[r2SCAN] Ta2VFe3(10-10) surface [No. 194], 8.4 Å film (remark: doubtful): WF = 4.39 eV
[r2SCAN] TiIrGe(11-20) surface [No. 187], 10.6 Å film: WF = 4.61 eV
[rev-vdW-DF2] Sc3TaNb2C6(010) surface [No. 12], 9.5 Å film: WF = 3.76 eV
[PBEsol] LaNi2Ga(10-10) surface [No. 194], 14.4 Å film: WF = 3.44 eV